Calculations on LaCrSb3 (lanthanum chromium triantimonide) in Pbcm, #57 with r2SCAN+rVV10 (remark: another defect is cheaper) yield a formation energy of the most stable exchange antisite pair of 2.73 eV.
Calculations on AlSiPo in R-3m, #166 with r²SCAN yield a formation energy of the most stable exchange antisite pair of 0.86 eV.
With r2SCAN+rVV10, we obtain for Zn2SiSe4 in I-42m, #121 a formation energy of the most stable exchange antisite pair of 1.53 eV.
With r2SCAN+rVV10, we obtain for Pa2VS6 in P21/c, #14 a formation energy of the most stable exchange antisite pair of 2.99 eV.
With r²SCAN, we obtain for FeSi-type osmium monosilicide in P213, #198 a formation energy of the most stable exchange antisite pair of 1.91 eV.
With r2SCAN+rVV10, we obtain for CuInGeS4 in I-4, #82 a formation energy of the most stable exchange antisite pair of 0.70 eV.
Calculations on Nb3VS6 in P6322, #182 with r2SCAN+rVV10 yield a formation energy of the most stable exchange antisite pair of 1.64 eV.
Calculations on Sc2SiTe in P63/mmc, #194 (elements: metals) with r²SCAN yield a formation energy of the most stable exchange antisite pair of 0.99 eV.
Calculations on CuZn2InSe4 in I-42m, #121 with r2SCAN+rVV10 yield a formation energy of the most stable exchange antisite pair of 0.21 eV.
Calculations on PdPt3 in I4/mmm, #139 with r²SCAN yield a formation energy of the most stable exchange antisite pair of 0.03 eV.
Calculations on Co3Ni4 in I4/mmm, #139 with r²SCAN yield a formation energy of the most stable exchange antisite pair of 0.05 eV.
With r²SCAN, we obtain for Gd2HgS4 in Fd-3m a formation energy of the most stable exchange antisite pair of 1.22 eV.
With r²SCAN, we obtain for Co2Ge (dicobalt germanide) in Pnma, #62 a formation energy of the most stable exchange antisite pair of 1.14 eV.
With r2SCAN+rVV10, we obtain for Ca3Pt2Bi3 in Cmcm, #63 a formation energy of the most stable exchange antisite pair of 1.38 eV.
With r²SCAN, we obtain for ZrMoSi in Pnma, #62 a formation energy of the most stable exchange antisite pair of 1.62 eV.
Calculations on W2MnB2 in P4/mbm, #127 with r²SCAN yield a formation energy of the most stable exchange antisite pair of 1.34 eV.
With r²SCAN, we obtain for GdGa in Cmcm, #63 a formation energy of the most stable exchange antisite pair of 2.81 eV.
Calculations on SrMn2As2 in I4/mmm, #139 (elements: metals) with r²SCAN (remark: another defect is cheaper) yield a formation energy of the most stable exchange antisite pair of 4.72 eV.
With r²SCAN, we obtain for Sc2Co3Be in R-3m, #166 a formation energy of the most stable exchange antisite pair of 0.25 eV.
Calculations on L12 ScIr3 in Pm-3m, #221 with r²SCAN yield a formation energy of the most stable exchange antisite pair of 1.49 eV.
With r²SCAN, we obtain for NbMn2 Laves phase a formation energy of the most stable exchange antisite pair of 0.93 eV.
With r²SCAN, we obtain for ThGa2 in I41/amd, #141 a formation energy of the most stable exchange antisite pair of 5.73 eV.
With r²SCAN, we obtain for Y2Te5 in Cmcm, #63 a formation energy of the most stable exchange antisite pair of 1.56 eV.
Calculations on B2 PrMg with r²SCAN yield a formation energy of the most stable exchange antisite pair of 1.08 eV.
Calculations on Cd2Pb2SbP3 in C2, #5 with r2SCAN+rVV10 yield a formation energy of the most stable exchange antisite pair of 0.45 eV.
Calculations on Tm3Mg2Al in P4/mmm, #123 (elements: metals) with r²SCAN yield a formation energy of the most stable exchange antisite pair of -0.19 eV.
With r2SCAN+rVV10, we obtain for Na6Ge2Se7 in C2/c, #15 a formation energy of the most stable exchange antisite pair of 2.36 eV.
With r²SCAN, we obtain for MnAl2Si in P63/mmc, #194 a formation energy of the most stable exchange antisite pair of 0.70 eV.
Calculations on Fe4Co8Ga3Si in R-3m with r²SCAN yield a formation energy of the most stable exchange antisite pair of -0.13 eV.
With r2SCAN+rVV10, we obtain for BaCaBi3 in Imm2, #44 (elements: metals) a formation energy of the most stable exchange antisite pair of -0.09 eV.
With r2SCAN+rVV10, we obtain for TlEr3Te2 in C2/m, #12 (elements: metals) a formation energy of the most stable exchange antisite pair of 0.28 eV.
Calculations on Pa2AuAl3 in P63/mmc, #194 with r²SCAN yield a formation energy of the most stable exchange antisite pair of 0.60 eV.